Q: What does r2SCAN ΔSCF on r2SCAN+rVV10 geometries give for an O atom (bonded to C and Al; accepting an H bond from O) of intact adsorbed AlMe2(OiPr) on silanol-terminated α-quartz SiO2(0001) slab (geminal SiOH: 9.7 nm⁻²) (coverage 0.70 per nm²) (remark: its lab check passed, but had no case like this)?
A: The O 1s XPS peak position on a binding-energy scale zeroed at the adsorbate-free surface's vacuum level and calibrated with one measured line is 536.56 eV, the O 1s chemical shift referenced to the substrate's own O 1s line is -1.45 eV, the initial-state contribution to the O 1s core-level shift relative to the substrate peak is -1.25 eV and the core-hole screening contribution to the O 1s BE shift relative to the substrate signal is -0.20 eV.

Task: estimate the r2SCAN ΔSCF on r2SCAN+rVV10 geometries result for a surface O atom (bonded to H and Al, and to Nb of the adsorbate; 0.5 Å below the adsorbate-free surface's top heavy atom) beside intact adsorbed NbCl5 on amorphous Al2O3 with a surface OH density of 7.2 nm⁻² (coverage 0.90 per nm²) (remark: its lab check passed, but had no case like this; one small patch, and a learned potential made the glass; the surface is metastable, as it has a lower form).
Answer: O 1s XPS peak position on a binding-energy scale zeroed at the adsorbate-free surface's vacuum level and calibrated with one measured line 537.37 eV, O 1s chemical shift referenced to the substrate's own O 1s line 1.33 eV, initial-state contribution to the O 1s core-level shift relative to the substrate peak 1.27 eV and core-hole screening contribution to the O 1s BE shift relative to the substrate signal 0.06 eV

Task: estimate the PBEsol ΔSCF on r2SCAN+rVV10 geometries result for an O atom (in CHO2; bonded to C; accepting 3 H bonds from O) of reacted HCOOH (split into CHO2 (on Hf) and H (on O)) on hydroxyl-terminated monoclinic HfO2 (-111) (terminal OH: 2.3 nm⁻², bridging OH: 2.3 nm⁻², H2O: 2.3 nm⁻²) (coverage 0.76 per nm²) (remark: its lab check passed, but had no case like this; other products may be lower).
Answer: O 1s XPS peak position on a binding-energy scale zeroed at the adsorbate-free surface's vacuum level and calibrated with one measured line 536.98 eV and O 1s chemical shift referenced to the substrate's own O 1s line 2.09 eV

Q: What does r2SCAN ΔSCF on r2SCAN+rVV10 geometries give for an O atom (bonded to H and C) of intact adsorbed HCOOH on clean (111) surface of iridium (coverage 0.98 per nm²)?
A: The O 1s BE (vs. EF, one-point calibration to experiment) is 533.23 eV.